r2SCAN+rVV10 shifted to the HSE06 gap gives SnCuYTeSe2 (space group Cmcm, no. 63) a static refractive index n(0) of 3.38, an optical permittivity ε_opt of 11.4, a RI at 589 nm of 4.47, a Δn(λ → ∞) of 0.357, a birefringence at a wavelength of 589 nm of 0.991 and an energy at which direct absorption first reaches 1 per micrometre of 1.92 eV.

r2SCAN+rVV10 shifted to the HSE06 gap gives C12H12CuN4O4 (space group C2/c) a static refractive index n(0) of 1.75, an optical permittivity ε_opt of 3.07, a RI at 589 nm of 1.80, a Δn(λ → ∞) of 0.131, a birefringence at a wavelength of 589 nm of 0.140 and an Abbe no. of 21.

r2SCAN shifted to the HSE06 gap with spin–orbit coupling gives Bi2O3 (space group Pbcn) a static refractive index n(0) of 2.40, an optical permittivity ε_opt of 5.76, a RI at 589 nm of 2.54, a Δn(λ → ∞) of 0.198, a birefringence at a wavelength of 589 nm of 0.238 and an Abbe no. of 13. In the lab, Bi2O3 (monoclinic, P21/c) shows a refractive index of 2.45 (at 589 nm, only one index listed).

r2SCAN shifted to the HSE06 gap gives AlAg2LiF6 (space group Fm-3m, no. 225) a static refractive index n(0) of 1.58, an optical permittivity ε_opt of 2.49, a RI at 589 nm of 1.59, an Abbe no. of 69, an energy at which direct absorption first reaches 1 per micrometre of 5.26 eV and a computed absorption onset energy minus bandgap of 0.91 eV.

r2SCAN+rVV10 shifted to the HSE06 gap gives C32H18F4 (space group P-1, no. 2) a static refractive index n(0) of 1.96, an optical permittivity ε_opt of 3.86, a RI at 589 nm of 2.14, a Δn(λ → ∞) of 0.773, a birefringence at a wavelength of 589 nm of 1.107 and an energy at which direct absorption first reaches 1 per micrometre of 2.74 eV.

r2SCAN shifted to the HSE06 gap predicts that Tb5As2O10Cl (space group C2/m, no. 12) has a static refractive index n(0) of 2.00, an optical permittivity ε_opt of 4.00, a RI at 589 nm of 2.04, a Δn(λ → ∞) of 0.079, a birefringence at a wavelength of 589 nm of 0.085 and an Abbe no. of 33.

r2SCAN+U shifted to the HSE06 gap gives NiMn3Cr2P6O24 (space group P1, no. 1) a static refractive index n(0) of 1.96, an optical permittivity ε_opt of 3.83, a RI at 589 nm of 2.16, a Δn(λ → ∞) of 0.050, a birefringence at a wavelength of 589 nm of 0.028 and an energy at which direct absorption first reaches 1 per micrometre of 2.12 eV.

r2SCAN shifted to the HSE06 gap gives PbSr2BaF8 (space group I4/mmm, no. 139) a static refractive index n(0) of 1.57, an optical permittivity ε_opt of 2.46, a RI at 589 nm of 1.58, a Δn(λ → ∞) of 0.003, a birefringence at a wavelength of 589 nm of 0.002 and an Abbe no. of 59.

r2SCAN shifted to the HSE06 gap with spin–orbit coupling gives NaTlSiF6 (space group P312) a static refractive index n(0) of 1.47, an optical permittivity ε_opt of 2.16, a RI at 589 nm of 1.48, a Δn(λ → ∞) of 0.001, a birefringence at a wavelength of 589 nm of 0.000 and an Abbe no. of 46.

r2SCAN shifted to the HSE06 gap predicts that GaTl2LiF6 (space group Fm-3m, no. 225) has a static refractive index n(0) of 1.78, an optical permittivity ε_opt of 3.15, a RI at 589 nm of 1.81, an Abbe no. of 34, an energy at which direct absorption first reaches 1 per micrometre of 5.38 eV and a computed absorption onset energy minus bandgap of 0.03 eV.

r2SCAN+rVV10 shifted to the HSE06 gap predicts that Rb2TlAlSb2 (space group Ibam) has a static refractive index n(0) of 3.27, an optical permittivity ε_opt of 10.7, a RI at 589 nm of 4.59, a Δn(λ → ∞) of 0.670, a birefringence at a wavelength of 589 nm of 1.924 and an energy at which direct absorption first reaches 1 per micrometre of 1.17 eV.

r2SCAN+rVV10 shifted to the HSE06 gap predicts that Rb3Sb2Br9 (space group P21/c) has a static refractive index n(0) of 2.11, an optical permittivity ε_opt of 4.46, a RI at 589 nm of 2.29, a Δn(λ → ∞) of 0.032, a birefringence at a wavelength of 589 nm of 0.050 and an Abbe no. of 6.4.

r2SCAN shifted to the HSE06 gap gives Pa2BiAcO8 (space group Pmmm, no. 47) a static refractive index n(0) of 2.30, an optical permittivity ε_opt of 5.31, a RI at 589 nm of 2.39, a Δn(λ → ∞) of 0.027, a birefringence at a wavelength of 589 nm of 0.032 and an Abbe no. of 21.

r2SCAN+rVV10 shifted to the HSE06 gap predicts that NpScTl2S4 (space group P2/m, no. 10) has a static refractive index n(0) of 2.87, an optical permittivity ε_opt of 8.22, a RI at 589 nm of 3.23, a Δn(λ → ∞) of 0.227, a birefringence at a wavelength of 589 nm of 0.721 and an energy at which direct absorption first reaches 1 per micrometre of 1.38 eV.

r2SCAN+U+rVV10 shifted to the HSE06 gap gives MnCd2KBr8 (space group P-1, no. 2) a static refractive index n(0) of 2.38, an optical permittivity ε_opt of 5.64, a RI at 589 nm of 1.32, a Δn(λ → ∞) of 0.760, a birefringence at a wavelength of 589 nm of 0.922 and an energy at which direct absorption first reaches 1 per micrometre of 0.97 eV.

r2SCAN+rVV10 shifted to the HSE06 gap predicts that NbCuK2S4 (space group Fddd, no. 70) has a static refractive index n(0) of 2.22, an optical permittivity ε_opt of 4.94, a RI at 589 nm of 2.37, a Δn(λ → ∞) of 0.232, a birefringence at a wavelength of 589 nm of 0.292 and an Abbe no. of 10.

r2SCAN shifted to the HSE06 gap with spin–orbit coupling gives UCdO4 (space group Cmmm, no. 65) a static refractive index n(0) of 2.10, an optical permittivity ε_opt of 4.42, a RI at 589 nm of 2.17, a Δn(λ → ∞) of 0.262, a birefringence at a wavelength of 589 nm of 0.298 and an Abbe no. of 23.

r2SCAN shifted to the HSE06 gap gives K3Ba2NpO6 (space group C2/m) a static refractive index n(0) of 1.80, an optical permittivity ε_opt of 3.23, a RI at 589 nm of 1.83, a Δn(λ → ∞) of 0.060, a birefringence at a wavelength of 589 nm of 0.067 and an Abbe no. of 33.

r2SCAN+U shifted to the HSE06 gap gives VRbCs2F6 (space group R-3m, no. 166) a static refractive index n(0) of 1.50, an optical permittivity ε_opt of 2.25, a RI at 589 nm of 1.51, an Abbe no. of 82, an energy at which direct absorption first reaches 1 per micrometre of 7.38 eV and a computed absorption onset energy minus bandgap of 3.70 eV.

r2SCAN+U shifted to the HSE06 gap predicts that MnNiLiO4 (space group Imma, no. 74) has a static refractive index n(0) of 2.38, an optical permittivity ε_opt of 5.65, a RI at 589 nm of 2.61, a Δn(λ → ∞) of 0.183, a birefringence at a wavelength of 589 nm of 0.132 and an energy at which direct absorption first reaches 1 per micrometre of 2.41 eV.

r2SCAN shifted to the HSE06 gap predicts that BaPaUO6 (space group P-31c) has a static refractive index n(0) of 1.87, an optical permittivity ε_opt of 3.51, a RI at 589 nm of 1.90, a Δn(λ → ∞) of 0.165, a birefringence at a wavelength of 589 nm of 0.178 and an Abbe no. of 39.

r2SCAN shifted to the HSE06 gap predicts that Ta2CuLaO7Cl (space group P4/mmm, no. 123) has a static refractive index n(0) of 2.07, an optical permittivity ε_opt of 4.30, a RI at 589 nm of 2.17, a Δn(λ → ∞) of 0.008, a birefringence at a wavelength of 589 nm of 0.061 and an Abbe no. of 11.

r2SCAN shifted to the HSE06 gap predicts that NaCr3Se3 (space group P63/m) has a static refractive index n(0) of 2.92, an optical permittivity ε_opt of 8.55, a RI at 589 nm of 2.81, a Δn(λ → ∞) of 0.429, a birefringence at a wavelength of 589 nm of 0.447 and an energy at which direct absorption first reaches 1 per micrometre of 1.55 eV.

r2SCAN shifted to the HSE06 gap gives Cs3Y(BO3)2 (space group P-3m1) a static refractive index n(0) of 1.73, an optical permittivity ε_opt of 3.00, a RI at 589 nm of 1.75, a Δn(λ → ∞) of 0.057, a birefringence at a wavelength of 589 nm of 0.061 and an Abbe no. of 50.